Computed values

Calculations on Ba2HfSe2S2 in #139 with r2SCAN+rVV10 yield an isochoric specific heat at 298 K of 0.246 J/(g K). With r²SCAN, we obtain for Ba3PdAl10O20 (barium palladium aluminum oxide) in #12 an isochoric specific heat at 298 K of 0.524 J/(g K). Calculations on CsSc5S8 (cesium scandium sulfide) in #12 with r²SCAN yield an isochoric specific heat at 298 K of 0.514 J/(g K). Calculations on AgCuInGaTe4 in I-4 with r2SCAN+rVV10 yield an isochoric specific heat at 298 K of 0.223 J/(g K). Calculations on KBiW2O8 in C2/c with r²SCAN yield an isochoric specific heat at 298 K of 0.310 J/(g K). Calculations on triclinic NaTiSi2O6 with r2SCAN+U yield an isochoric specific heat at 298 K of 0.746 J/(g K). Calculations on Na5GdMo4O16 (sodium gadolinium molybdenum oxide) in #88 with r²SCAN yield an isochoric specific heat at 298 K of 0.548 J/(g K). With r²SCAN, we obtain for CaZnOS (calcium zinc oxysulfide) in #36 an isochoric specific heat at 298 K of 0.562 J/(g K). With r2SCAN+U+rVV10, we obtain for Cs3Cr2Cl9 in P63/mmc an isochoric specific heat at 298 K of 0.398 J/(g K). With r²SCAN, we obtain for Ga2S3 (gallium(III) sulfide) in #44 an isochoric specific heat at 298 K of 0.469 J/(g K). Calculations on RbFeCl3 (rubidium iron chloride) in #15 with r2SCAN+U yield an isochoric specific heat at 298 K of 0.482 J/(g K). With r²SCAN, we obtain for Ca5MnP4 (calcium manganese phosphide) in #8 an isochoric specific heat at 298 K of 0.608 J/(g K). Calculations on RbMgI3 in Pnma with r2SCAN+rVV10 yield an isochoric specific heat at 298 K of 0.249 J/(g K). With r²SCAN, we obtain for Cu3TaTeSe3 in #160 an isochoric specific heat at 298 K of 0.258 J/(g K). With r²SCAN, we obtain for KAlP4O12 in #12 an isochoric specific heat at 298 K of 0.725 J/(g K). Calculations on AgVOF4 in #14 with r²SCAN yield an isochoric specific heat at 298 K of 0.564 J/(g K). Calculations on PbBAsO5 in #144 with r²SCAN yield an isochoric specific heat at 298 K of 0.360 J/(g K). Calculations on ordered Ba3As0.5P1.5 in #146 with r2SCAN+rVV10 yield an isochoric specific heat at 298 K of 0.244 J/(g K). With r²SCAN, we obtain for CaMgO2 in Pmmn an isochoric specific heat at 298 K of 0.829 J/(g K). With r2SCAN+U, we obtain for Li2Ni3AsO8 in R-3 an isochoric specific heat at 298 K of 0.620 J/(g K). With r²SCAN, we obtain for Hg4OF6 in #186 an isochoric specific heat at 298 K of 0.268 J/(g K). Calculations on PS2 in #5 with r2SCAN+rVV10 yield an isochoric specific heat at 298 K of 0.672 J/(g K). Calculations on MgV2O6 in C2/m with r²SCAN yield an isochoric specific heat at 298 K of 0.724 J/(g K). Calculations on Zn(OH)F (zinc hydroxyfluoride) in #62 with r²SCAN yield an isochoric specific heat at 298 K of 0.688 J/(g K). With r2SCAN+U, we obtain for CrNbF6 (chromium niobium fluoride) in #2 an isochoric specific heat at 298 K of 0.648 J/(g K). Calculations on TlMnAs3S6 in #159 with r²SCAN yield an isochoric specific heat at 298 K of 0.373 J/(g K). With r²SCAN, we obtain for Bi2O(PO4) in C2/c an isochoric specific heat at 298 K of 0.278 J/(g K). With r²SCAN, we obtain for Y2O(CN2)2 in #15 an isochoric specific heat at 298 K of 0.554 J/(g K). Calculations on Cu2CoF6 in Cc with r2SCAN+U yield an isochoric specific heat at 298 K of 0.637 J/(g K). With r²SCAN, we obtain for titanite-type CaSi2O5 in C2/c an isochoric specific heat at 298 K of 0.717 J/(g K). With r²SCAN, we obtain for InAlO3 in R-3 an isochoric specific heat at 298 K of 0.474 J/(g K). Calculations on Y2Mo4O15 (yttrium molybdenum oxide) in #14 with r²SCAN yield an isochoric specific heat at 298 K of 0.484 J/(g K).